Calculated properties

MgCr2SnSe6 [R3] was studied in r2SCAN meta-GGA, where its electrons per atom (filled shells, Cr 3d) equals 4.7, its band centre from the valence band top (filled shells, Cr 3d) equals -2.06 eV, its electrons per atom (filled shells, Sn 5s) equals 1.3, its band centre from the valence band top (filled shells, Sn 5s) equals -7.63 eV, its electrons per atom (filled shells, Sn 5p) equals 2.0 and its electrons per atom (filled shells, Se 4p) equals 4.7.
orthorhombic LaSiF [Cmcm] was studied in r2SCAN meta-GGA, where its electrons per atom (filled shells, F 2p) equals 5.5 and its band centre from the Fermi level (filled shells, F 2p) equals -7.36 eV.
Within r²SCAN+U, monoclinic strontium ferrate(IV) [C2/m] is found to have an electrons per atom (filled shells, Fe 3d) of 5.6, a band centre from the Fermi level (filled shells, Fe 3d) of -6.20 eV, an electrons per atom (filled shells, O 2p) of 5.1 and a band centre from the Fermi level (filled shells, O 2p) of -2.97 eV.
cubic Nb<sub>2</sub>F<sub>5</sub> [Im-3m] was studied in r2SCAN meta-GGA, where its electrons per atom (filled shells, Nb 4d) equals 3.2, its band centre from the valence band top (filled shells, Nb 4d) equals -3.75 eV, its electrons per atom (filled shells, F 2p) equals 5.5 and its band centre from the valence band top (filled shells, F 2p) equals -6.98 eV.
orthorhombic Ti<sub>6</sub>Mn<sub>5</sub>Ir [Immm] was studied in r2SCAN meta-GGA, where its electrons per atom (filled shells, Ti 3d) equals 2.9, its band centre from the Fermi level (filled shells, Ti 3d) equals -1.90 eV, its electrons per atom (filled shells, Mn 3d) equals 5.9, its band centre from the Fermi level (filled shells, Mn 3d) equals -1.77 eV, its electrons per atom (filled shells, Ir 5d) equals 8.0 and its band centre from the Fermi level (filled shells, Ir 5d) equals -3.70 eV.
triclinic Ba<sub>8</sub>SrCa<sub>3</sub>W<sub>4</sub>O<sub>24</sub> [P-1] was studied in r2SCAN meta-GGA, where its electrons per atom (filled shells, Ba 5p) equals 5.9, its band centre from the valence band top (filled shells, Ba 5p) equals -10.66 eV, its electrons per atom (filled shells, W 5d) equals 3.1, its band centre from the valence band top (filled shells, W 5d) equals -3.76 eV, its electrons per atom (filled shells, O 2p) equals 5.1 and its band centre from the valence band top (filled shells, O 2p) equals -1.74 eV.
Within r²SCAN+U, La3U2O10 [P1] is found to have an electrons per atom (filled shells, U 5f) of 2.4, a band centre from the valence band top (filled shells, U 5f) of -2.36 eV, an electrons per atom (filled shells, O 2p) of 4.6 and a band centre from the valence band top (filled shells, O 2p) of -2.99 eV.
monoclinic C<sub>19</sub>H<sub>13</sub>BrO<sub>2</sub> [P2<sub>1</sub>] was studied in r²SCAN+rVV10, where its electrons per atom (filled shells, C 2p) equals 2.8, its band centre from the valence band top (filled shells, C 2p) equals -4.95 eV, its electrons per atom (filled shells, H 1s) equals 0.7, its band centre from the valence band top (filled shells, H 1s) equals -5.83 eV, its electrons per atom (filled shells, O 2p) equals 4.5 and its band centre from the valence band top (filled shells, O 2p) equals -4.20 eV.
tetragonal SrCaMgZn [P4mm] was studied in r2SCAN meta-GGA, where its electrons per atom (filled shells, Zn 3d) equals 10 and its band centre from the Fermi level (filled shells, Zn 3d) equals -7.12 eV.
cubic SrAu<sub>4</sub>In [F-43m] was studied in r2SCAN meta-GGA, where its electrons per atom (filled shells, Au 5d) equals 9.7, its band centre from the Fermi level (filled shells, Au 5d) equals -4.52 eV, its electrons per atom (filled shells, In 5s) equals 1.6, its band centre from the Fermi level (filled shells, In 5s) equals -5.05 eV, its electrons per atom (filled shells, In 5p) equals 2.5 and its band centre from the Fermi level (filled shells, In 5p) equals -2.53 eV.
Pd6Ag2BP [R-3] was studied in r2SCAN meta-GGA, where its electrons per atom (filled shells, Pd 4d) equals 9.3, its band centre from the Fermi level (filled shells, Pd 4d) equals -3.01 eV, its electrons per atom (filled shells, Ag 4d) equals 9.8, its band centre from the Fermi level (filled shells, Ag 4d) equals -4.36 eV, its electrons per atom (filled shells, B 2p) equals 2.3 and its band centre from the Fermi level (filled shells, B 2p) equals -4.71 eV.
Within r2SCAN meta-GGA, cubic Au<sub>7</sub>Ge [Fm-3m] is found to have an electrons per atom (filled shells, Au 5d) of 9.7, a band centre from the Fermi level (filled shells, Au 5d) of -4.44 eV, an electrons per atom (filled shells, Ge 4s) of 1.8, a band centre from the Fermi level (filled shells, Ge 4s) of -8.16 eV, an electrons per atom (filled shells, Ge 4p) of 2.8 and a band centre from the Fermi level (filled shells, Ge 4p) of -4.21 eV.